hybrid DFT (HSE06) predicts that Sc4Zr2TiO12 in R-3 (remark: doubtful: it includes the strain energy of another functional's geometry) has a ΔE<sub>mix</sub> vs. R-3 Sc<sub>4</sub>Ti<sub>3</sub>O<sub>12</sub> and R-3 Sc<sub>4</sub>Zr<sub>3</sub>O<sub>12</sub> of 23.31 meV/atom.